crystal	symmetry	method	result
BiSbO3	P21	SevenNet-0 (machine-learned potential)	elastic-constant Debye temperature TD 182.5 K
ZrPt4Hg2Au2	Imm2	MACE-MPA-0 (machine-learned potential)	elastic-constant Debye temperature TD 179.6 K
CsRbAgP	Ama2	r²SCAN	elastic-constant Debye temperature TD 138.7 K
ordered Ga0.4Al0.6N	C2/m	PBEsol	elastic-constant Debye temperature TD 936.4 K
MgCu2SiS2Se2	Fmm2	optPBE-vdW	elastic-constant Debye temperature TD 306.8 K
La4Ni4Fe3RuAl8	I-42m	SevenNet-l3i5 (machine-learned potential)	elastic-constant Debye temperature TD 233.7 K
SrNiH6	R-3m	PBEsol	elastic-constant Debye temperature TD 429.7 K
Mg3PdCu	Cmcm	PBEsol	elastic-constant Debye temperature TD 331.1 K
Ti3AlN	Cmcm	PBEsol	elastic-constant Debye temperature TD 669.4 K
LaYSn2	Pm	MACE-MPA-0 (machine-learned potential)	elastic-constant Debye temperature TD 224.0 K
ScNiCu	Cmcm	PBEsol	elastic-constant Debye temperature TD 357.2 K
CsKLaBiSe4	P2/m	r²SCAN	elastic-constant Debye temperature TD 195.9 K
ordered NbW0.5Mo1.5	Cmmm	PBEsol	elastic-constant Debye temperature TD 405.9 K
Zn2HgS3	P1	rVV10	elastic-constant Debye temperature TD 240.1 K; reciprocal of the direction-averaged inverse hole effective mass 0.674 m_0
CdAl4SbP3Se	Pm	PET-OMAD-S (machine-learned potential)	elastic-constant Debye temperature TD 340.2 K
Rb2ScSbTe4	P2/m	PBEsol	elastic-constant Debye temperature TD 189.1 K
Pd5S2	C2/c	PBEsol	elastic-constant Debye temperature TD 248.6 K
Cd2Zn4S3Se3	Cm	Stillinger-Weber (force field)	elastic-constant Debye temperature TD 296.4 K
Sc6Rh5Ge	Immm	PBEsol	elastic-constant Debye temperature TD 350.0 K
Li2CdSiTe3Se	Cm	HSE06	elastic-constant Debye temperature TD 191.8 K
Cd3ZnSTe3	Amm2	r²SCAN	elastic-constant Debye temperature TD 182.9 K
BaSrCaLaTe4	P2/m	HSE12s	elastic-constant Debye temperature TD 210.4 K
Mg2ZrTiO6	R3	rigid-ion Morse (force field)	elastic-constant Debye temperature TD 716.6 K
NaLiNb2Se4	P-3m1	PBEsol	elastic-constant Debye temperature TD 350.7 K